Computed values

1. CuInSnTe4 (space group Imma): DFT (r2SCAN) DOS within ~0.4 eV of EF 0.420 states/eV per atom
2. Nb10Mo (space group C2/m), at 8 GPa: N12 DOS within ~0.4 eV of EF 1.277 states/eV per atom
3. Zr2IrCo (space group R-3m, #166): DFT-PBEsol DOS within ~0.4 eV of EF 0.753 states/eV per atom, largest on-site spin moment 1.127 μB
4. Cu10AlCo (space group P-62m, #189): DFT-PBEsol DOS within ~0.4 eV of EF 0.572 states/eV per atom, spin polarization near the Fermi level -37.60 %, largest on-site spin moment 1.242 μB